First-principles data

Compound  Symmetry  System  Theory  Remark  Migration barrier for diffusion within the (010) plane (without zero-point energy) [eV]  Migration barrier for diffusion within the (010) plane (with zero-point energy from r2SCAN) [eV]
TiSi2  Cmcm  I migration by the interstitial mechanism, at rest I takes a site of Si and pushes that atom out  r2SCAN+rVV10 on rescaled r2SCAN geometries  not checked against measurements; the lowest interstitial has a host atom off its site, which may take a high barrier to reach; the small cell strains the interstitial, raising its energy; the small cell strains the saddle, raising its energy; a lower path may have been missed; reaching this path from the most stable site may cost more  2.39  2.38